formula; space group; case; functional; remark; result
Ga3AlPAs3; R3m; +1.2% biaxial strain in the (11-20) plane; r2SCAN meta-GGA; without LO-TO splitting; highest zone-center phonon frequency 375 cm-1
Ba2Pt2ZnCd; #12; -; PET-MAD-S 1.6 (machine-learned potential); -; volume 27.2 Å³/atom
Fr2AgAu5S4; #2; -; BEEF-vdW; doubtful: the cell and its end members may not have kept one structure; energy of mixing from FrAg3S2 and FrAu3S2 in the P-3m1 structure -3.703 meV/atom
PbGe2; #164; -; DFT (PBEsol); "doubtful; metallic, and in good metals electrons carry most of the heat; the lattice part leaves out scattering by electrons, so may be too high"; "mean lattice thermal conductivity at 300 K 5.484 W/(m K); lattice thermal conductivity across the c axis at 300 K 5.915 W/(m K); mean lattice thermal conductivity at 300 K with a single isotope of each element 5.600 W/(m K)"
LaTi2PdAu; #107; on the lattice of LaTi2PdRh; DFT (PBEsol); -; lowest optical phonon at the zone centre (negative if imaginary) 89.90 cm⁻¹
CrMo3Ru2; #166; -; HSE06 hybrid DFT; without LO-TO splitting; highest zone-center phonon frequency 397 cm-1
InGaAl4N3P3; #8; -3% uniaxial strain along [100]; r2SCAN meta-GGA; -; "lattice constant a 17.98 Å; lattice constant b 3.591 Å; lattice constant c 5.790 Å; density 3.796 g/cm³; mean distance to the nearest neighbour 2.041 Å; shortest distance from In to its first shell of neighbours 2.184 Å"
Sr6SnGeO2; #225; -; r2SCAN0; -; volume 26.4 Å³/atom
Ca2C3; #58; -; DFT (PBEsol); -; calculated smallest direct gap 1.909 eV
Nb2MoW; #44; -; vdW-DF3-opt2; doubtful: it includes the strain energy of another functional's geometry; energy of mixing from NbW and NbMo in the Fd-3m structure -0.827 meV/atom
GeSi2; #141; -1% uniaxial strain along [100]; DFT (PBEsol); doubtful: two programs disagree under PBEsol; lattice thermal conductivity along the c axis at 300 K 43.12 W/(m K)
Mg2SiGe2; Cm; -; DFT (PBEsol); -; "density of states within about 0.2 eV of the Fermi level 0.266 states/eV per atom; shear modulus (Hill average) 14.50 GPa; Young's modulus (Hill average) 39.92 GPa; Poisson's ratio (Hill average) 0.376; longitudinal speed of sound in a polycrystal 4.543 km/s; transverse speed of sound in a polycrystal 2.024 km/s"